Computed values

Formula  Space group  System  Theory  Remark  Result
gas-phase dissociative electron attachment e⁻ + nPrCOOH → CH3CH2CH2CO2⁻ + H  -  parent molecule: butyric acid  ωB97M-V//ωB97X-D3(BJ)  not checked against measurements  thermodynamic threshold (T = 0 K) 1.38 eV
hexagonal gallium(III) nitride  -  V_N-V_Ga associate, charge +1, spin 1/2, about C1 symmetry, nucleus: Ga with 4 N at 1.94 to 1.95 Å, 3.5 Å from the atom with the most spin  DD-PBE0 on HSE06 geometries  the isotropic part lacks core polarization  ⁶⁹Ga isotropic hyperfine coupling -7.36 MHz; axial hyperfine coupling constant b of ⁶⁹Ga (with A∥ = a + 2b) 0.44 MHz
amorphous multicomponent oxide with In, Ga and Zn cations in a mole ratio of 2:1:3  -  Zn atom (bonded to 4 O and 1 H; to 5 O without the defect; 1.84 Å from the defect) at an O vacancy holding one H (charge +1; as H on metal; the missing O was bonded to 1 In and 2 Zn; nearest metals Zn at 2.0 Å, Zn at 2.2 Å, In at 2.5 Å, Zn at 3.0 Å and In at 3.1 Å)  r2SCAN  such values missed their lab check; a learned potential made the glass; the sign means little, as η is near 1  ⁶⁷Zn C_Q 22.6 MHz; asymmetry parameter of the nuclear quadrupole interaction 0.91
amorphous Ga-Zn-O with Ga:Zn = 1:1  -  Zn atom (neighbours O at 1.98, 2.03, 2.07, 2.09 and 2.16 Å; nearest metal Ga at 2.92 Å; 4.75 Å from the defect) at an O vacancy holding one H (charge 0; as H on metal; the missing O was bonded to 2 Ga and 1 Zn; nearest metals Ga at 1.8 Å, Ga at 2.0 Å, Zn at 2.4 Å, Ga at 3.6 Å and Ga at 3.7 Å)  LAK on r2SCAN geometries  a learned potential made the glass; this form is never the stable one in HSE06  s-orbital spin population in the atom's PAW sphere 0.002 electrons; atomic p spin population (PAW sphere) 0.002 electrons; net spin of d character in the atom's projector augmented-wave sphere 0.003 electrons
otherwise hydrogen-terminated Si(110) surface  -  reaction Cl* + H* → HCl(g) (recombinative desorption) at two bonded surface atoms (Ge-Cl and Ge-H), in-plane supercell area 1.25 nm²  transition-state theory on HSE06-D3(BJ)//r2SCAN+rVV10 with a CCSD(T) cluster correction  r2SCAN+rVV10 missed its lab check on barriers; the products lie above the transition state  log₁₀ of the first-order rate constant for barrier crossing at 400 °C, in s⁻¹ -3.1; log₁₀ of the first-order rate constant for barrier crossing at 600 °C, in s⁻¹ 0.7; log₁₀ of the first-order rate constant for barrier crossing at 800 °C, in s⁻¹ 3.1; log₁₀ of the first-order rate constant for barrier crossing at 1000 °C, in s⁻¹ 4.7
gas-phase reaction Fe(C2Me2)(CO)4 → Fe(C2Me2)(CO)3 + CO  -  C2Me2: 2-butyne  a collision-limit estimate on PBE0-D3(BJ)  not checked against measurements  log₁₀ of the upper-bound high-pressure-limit rate coefficient in s⁻¹ at 200 °C 9.9; log₁₀ of the upper-bound high-pressure-limit rate coefficient in s⁻¹ at 300 °C 11.3; log₁₀ of the upper-bound high-pressure-limit rate coefficient in s⁻¹ at 400 °C 12.3
gaseous Zr(NEtMe)⁺  -  triplet, rearranged, cation of: (ethylmethylamido)zirconium  B2GP-PLYP-D3(BJ)//ωB97X-D3(BJ)  the singlet is spin-contaminated, so the true gap is probably about twice this  singlet–triplet electronic energy gap (ES − ET) 0.21 eV
pristine Ru(0001) after an uptake of 7.9 Cl atoms nm⁻²  -  recoil ejection of Cl from the surface, 3.513 eV Cl recoil perpendicular to and away from the surface, outermost site, 3 Cl–Ru surface bonds, cell area 0.76 nm², 0 K, one run  r2SCAN molecular dynamics  -  max. Cl restoring force 1.90 eV/Å; upward shift of the chlorine atom where the force is largest 0.58 Å; polar emission angle as the Cl comes clear of the surface 11 degrees; lateral kinetic energy of the Cl atom as it clears the surface 0.02 eV; slab kinetic energy at the moment of Cl escape 0.12 eV; max atomic displacement (slab atoms, at the time of Cl escape) 0.30 Å
amorphous multicomponent oxide with In, Ga and Zn cations in a mole ratio of 4:2:3  -  O atom (bonded to 1 In, 1 Ga and 2 Zn at 1.97 to 2.15 Å), sample 2, generated by quenching, no defect introduced  r2SCAN  such values missed their lab check; a learned potential made the glass  electric quadrupole coupling constant C_Q of the O-17 nucleus 3.93 MHz; asymmetry parameter of the nuclear quadrupole interaction 0.56
amorphous multicomponent oxide with In, Ga and Zn cations in a mole ratio of 1:3:2  -  Zn atom (bonded to 4 O; 3.50 Å from the defect) (the lower in coupling of 2 such) at an O vacancy holding one H (charge -1; as H on metal; the missing O was bonded to 3 Ga; nearest metals Ga at 1.4 Å, In at 2.1 Å, Zn at 2.4 Å, Ga at 3.3 Å and Ga at 3.4 Å)  LAK on r2SCAN geometries  such values missed their lab check; a learned potential made the glass; metals trap two of the electrons, and in HSE06 such forms are almost never as stable as charge +1  ⁶⁷Zn C_Q 14.6 MHz
gas-phase dissociative electron attachment e⁻ + SnMe3(OCH2CF3) → SnMe2(OCH2CF3)⁻ + CH3  -  -  r2SCAN-D4//ωB97X-D3(BJ)  not checked against measurements  thermodynamic threshold (T = 0 K) 0.45 eV
a-SiO2 with a surface OH coverage of 4.1 per nm²  -  bis(ethylcyclopentadienyl)ruthenium adsorbed on a full inhibitor layer of butyltrihydroxysilane (bound by Si(nBu)(OH)3 + H* → SiC4H11O2* + H2O; 2.8 per nm²), in-plane cell area 1.45 nm²  transition-state theory on HSE06-D3(BJ)//r2SCAN+rVV10  not checked against measurements; one patch of a glass that a learned potential made; the slab has a lower form; with estimated vibrations  Arrhenius activation energy of molecular desorption at 250 °C 0.77 eV; log10[k_des,mol (s⁻¹)] at 150 °C 9.1; log10[k_des,mol (s⁻¹)] at 250 °C 10.9; log10[k_des,mol (s⁻¹)] at 350 °C 12.0
the reaction Ti(CH3CH(CH3)OH)(CH3CH(CH3)O)(NH)* → Ti(CH3CH(CH3)O)(NH)* + CH3CH(CH3)OH* on N/Ti-terminated TiN(100)  -  -  optB88-vdW//rev-vdW-DF2  this method puts whole depositions too far uphill  reaction energy relative to isolated adsorbed species, without coadsorbate interactions 0.22 eV
amorphous In-Zn-O with In:Zn = 1:1  -  O atom (bonded to 1 In and 3 Zn; 2.78 Å from the defect) at interstitial H (charge -1; as a hydroxyl; nearest metals Zn at 2.4 Å, Zn at 2.5 Å, In at 2.5 Å, In at 2.6 Å and In at 2.7 Å)  HSE06 on r2SCAN geometries  such values missed their lab check; a learned potential made the glass; it may ionize in a larger cell; metals trap two of the electrons, and in HSE06 such forms are almost never as stable as charge +1; includes a lasting rearrangement of the glass; the sign means little, as η is near 1  electric quadrupole coupling constant C_Q of the O-17 nucleus 3.07 MHz
cobalt monosilicide  P2_13, No. 198  P_Co center  RPBE  not checked against measurements; may not be converged with the cell's size  formation energy relative to the most stable P site in the extreme Co-rich limit, where a native defect has zero formation energy 5.25 eV; formation energy relative to the most stable P site in the extreme Si-rich limit, where a native defect has zero formation energy 1.80 eV; formation energy relative to the most stable P site, at the midpoint of the chemical potential range 3.53 eV
rutile TiO2 supercell (16 formula units) with 1 Al and 1 Ta substituting for Ti atoms  -  lowest arrangement found, stress-free, space group Fmmm  PBEsol  not checked against measurements  lowest zone-center optical phonon frequency of the 48-atom cell without LO-TO splitting 49 cm⁻¹; highest optic-mode wavenumber at the Brillouin-zone centre (cell of 48 atoms, LO–TO splitting omitted) 811 cm⁻¹